DFT results

Crystal; Space group; Method; Result
Cs3I9W2; R3m; r2SCAN+rVV10; "largest site-resolved magnetic moment 2.05 μ_B; μ0M 0.12 T"
CrF4K3S2; P-1; r2SCAN+rVV10; "largest site-resolved magnetic moment 2.41 μ_B; μ0M 0.00 T; magnetic energy difference ΔE = E_other − EFM (lowest-energy other order) -6 meV per magnetic atom"